DFT results

Task: estimate the r2SCAN meta-GGA result for Tl2RbCO3F (P2_1/m).
Answer: electron band mass 0.88 mₑ

Task: estimate the HSEsol result for PbCdSe2 (P4/nmm).
Answer: electron band mass 0.26 mₑ

Q: What does TASK give for Ba5Sb2OSe (P4/mmm)?
A: The electron band mass is 0.31 mₑ.

Task: estimate the HSE06 hybrid DFT result for Fr4Br3I (Cmmm).
Answer: electron band mass 0.34 mₑ

Q: What does DFT (PBEsol) give for Bi2CaO6 (P-31m)?
A: The electron band mass is 0.34 mₑ.

Q: What does DFT (PBEsol) give for Cd2KRbP2 (P-3m1)?
A: The electron band mass is 0.04 mₑ.

Q: What does SCAN+rVV10 give for Sn2ZrS6 (R-3)?
A: The electron band mass is 0.52 mₑ.

Q: What does AM05 give for Zn2Hg2MgS5 (R3m)?
A: The electron band mass is 0.11 mₑ.

Task: estimate the DFT-LDA result for PNSe (I2_12_12_1).
Answer: electron band mass 0.73 mₑ

Task: estimate the vdW-DF3-opt1 result for HfAg2LiNaS4 (P-42m).
Answer: electron band mass 0.44 mₑ

Task: estimate the DFT-LDA result for Al5In2P4As3 (R3m).
Answer: electron band mass 0.34 mₑ

Q: What does DFT-LDA give for Mg2GeSiSb4 (I-4) (remark: doubtful)?
A: The electron band mass is 0.34 mₑ.

Q: What does HLE17 give for Hg4Br3Cl3I2 (Fmm2)?
A: The electron band mass is 0.36 mₑ.

Q: What does DFT (PBEsol) give for Sc2LuF9 (R-3) (remark: doubtful)?
A: The electron band mass is 5.15 mₑ.

Task: estimate the r2SCAN meta-GGA result for TiMgN2 (Pmmn) (remark: doubtful).
Answer: electron band mass 0.43 mₑ

Task: estimate the DFT (PBEsol) result for Mg3O2Se (Immm).
Answer: electron band mass 0.22 mₑ

Task: estimate the HSE06 hybrid DFT result for AlCuF4 (I-4) (remark: doubtful: it relaxed to a cell whose proportions differ from the given one's by over 8%).
Answer: electron band mass 0.72 mₑ

Task: estimate the r2SCAN meta-GGA result for Sn2CdPb2S5 (R-3m) (remark: doubtful).
Answer: electron band mass 0.30 mₑ

Q: What does DFT (PBEsol) give for CdBeSe2 (I-42d)?
A: The electron band mass is 0.16 mₑ.

Q: What does mTASK give for HfSn2SiO8 (C2/m)?
A: The electron band mass is 0.34 mₑ.

Task: estimate the r²SCAN+D4 result for AgCu2K3C6 (C2/m).
Answer: electron band mass 0.53 mₑ

Task: estimate the r2SCAN meta-GGA result for AlAuSe2 (P4_2/m).
Answer: electron band mass 0.55 mₑ

Q: What does r²SCAN+D3(BJ)+SOC give for Ca3PIBr2 (P4/mmm)?
A: The electron band mass is 0.37 mₑ.

Q: What does DFT (PBEsol) give for Mg4Na2Cs2As3P (I4mm)?
A: The electron band mass is 0.14 mₑ.

Task: estimate the r2SCAN meta-GGA result for NbFr2SeI5 (I4mm).
Answer: electron band mass 1.08 mₑ

Q: What does r²SCAN+rVV10 give for gallium orthoniobate (I4_1md)?
A: The electron band mass is 1.15 mₑ.

Q: What does EV93 give for BaGa2O4 (I41/a)?
A: The electron band mass is 0.35 mₑ.

Q: What does r2SCAN meta-GGA give for B5P2As2Sb (R3m)?
A: The electron band mass is 0.30 mₑ.

Q: What does r²SCAN+D3(BJ) give for BiBa2SbO2Te3 (Cm)?
A: The electron band mass is 0.28 mₑ.

Q: What does TASK give for Zn3Ca3S4Te2 (P3m1)?
A: The electron band mass is 0.33 mₑ.

Q: What does TASK give for GaCdCrF6 (P312)?
A: The electron band mass is 2.82 mₑ.

Q: What does DFT (PBEsol) give for GeSi4C5 (P3m1)?
A: The electron band mass is 0.36 mₑ.